PET-MAD-S 1.6 (machine-learned potential) run on intermetallic BaIrIn2 (space group R3m, #160) finished: C44 = 21.58 GPa, VRH Poisson's ratio = 0.322, isotropic aggregate VP = 3.155 km/s, vt (polycrystal) = 1.618 km/s, elastic Debye temperature θD = 177.0 K
MACE-MPA-0 (machine-learned potential) run on TiNb2TaC4 (titanium niobium tantalum carbide) (space group P4/mmm, #123) finished: C44 = 171.7 GPa, VRH Poisson's ratio = 0.242